DFT results

According to r²SCAN + spin-orbit coupling, electrons in the conduction band of tetragonal K2SnCl6 (#128) has a highest power factor normalised by the relaxation time at room temperature of 3.1 ×10¹⁰ W/(m K² s), a highest power factor normalised by the relaxation time at 600 K of 8.3 ×10¹⁰ W/(m K² s) and a highest power factor normalised by the relaxation time at 900 K of 14 ×10¹⁰ W/(m K² s). According to HSE06 + spin-orbit coupling, holes in AlPO4 (I-4) (remark: The holes are so heavy that they may hop rather than move in bands, which the calculation assumes) has a 300 K Seebeck coefficient when doped to 1e+18 carriers per cubic centimeter of 764 μV K⁻¹, a 300 K Seebeck coefficient when doped to 1e+19 carriers per cubic centimeter of 566 μV K⁻¹, a 300 K Seebeck coefficient when doped to 1e+20 carriers per cubic centimeter of 369 μV K⁻¹ and a 300 K Seebeck coefficient when doped to 1e+21 carriers per cubic centimeter of 187 μV K⁻¹. According to r²SCAN, B3AsO6 (C2) has a convex hull distance ΔE_hull of 8 meV atom⁻¹, a cohesive energy of the solid of 6.06 eV per atom and a density of 3.14 g/cm³. At the r²SCAN level, delafossite SmCuO2 (calculated at 600 K) shows a phonon frequency below which 50% of the heat is carried for a grain size of 100 nm of 58 cm⁻¹ and a phonon frequency below which 90% of the heat is carried for a grain size of 100 nm of 168 cm⁻¹. According to HSE06 + spin-orbit coupling, electrons in the conduction band of monoclinic molybdenum oxide MoO3 (#7) has a highest power factor normalised by the relaxation time at room temperature of 20 ×10¹⁰ W/(m K² s), a highest power factor normalised by the relaxation time at 600 K of 42 ×10¹⁰ W/(m K² s) and a highest power factor normalised by the relaxation time at 900 K of 53 ×10¹⁰ W/(m K² s). At the HSE06 + spin-orbit coupling level, electrons in the conduction band of CuAu-ordered CuAlSe2 shows a highest power factor normalised by the relaxation time at room temperature of 2.6 ×10¹⁰ W/(m K² s), a highest power factor normalised by the relaxation time at 600 K of 11 ×10¹⁰ W/(m K² s) and a highest power factor normalised by the relaxation time at 900 K of 29 ×10¹⁰ W/(m K² s). At the HSE06 + spin-orbit coupling level, holes in Tl3SbS3 (R3m) shows a highest power factor normalised by the relaxation time at room temperature of 13 ×10¹⁰ W/(m K² s), a highest power factor normalised by the relaxation time at 600 K of 35 ×10¹⁰ W/(m K² s) and a highest power factor normalised by the relaxation time at 900 K of 52 ×10¹⁰ W/(m K² s). At the HSE06 + spin-orbit coupling level, monoclinic LiSbS2 (#15) shows a S (undoped, τ ∝ 1/DOS, 600 K) of 652 μV K⁻¹ and a S (undoped, τ ∝ 1/DOS, 900 K) of 422 μV K⁻¹. At the r²SCAN level, tetragonal cadmium beryllium sulfide Cd3BeS4 (#121) shows a frequency of the most intense IR-active phonon of 471 cm⁻¹, an intensity of the strongest infrared line of 1221 km/mol, a total IR intensity of 3082 km/mol and a highest infrared-active longitudinal optical mode frequency of 518 cm⁻¹. At the r²SCAN+rVV10 level, VSb3Se8 (R-3m) shows a vibrational free energy at 50 K of 25 meV atom⁻¹, a vibrational free energy at 100 K of 20 meV atom⁻¹, a vibrational free energy at 200 K of -3 meV atom⁻¹, a vibrational free energy at 298 K of -37 meV atom⁻¹, a vibrational free energy at 600 K of -186 meV atom⁻¹ and a vibrational free energy at 1000 K of -443 meV atom⁻¹. At the r²SCAN level, tetragonal Na3MoO4Cl (#129) shows a formation energy per atom of -2.21 eV per atom. At the r²SCAN and PBEsol+U level, tetragonal palladium aluminum chromium sulfide PdAlCr4S8 (#119) (remark: signs depend on the cell's orientation) shows a piezoelectric stress coefficient e15 of -0.17 C/m2 and a piezoelectric stress coefficient e31 of 0.17 C/m2.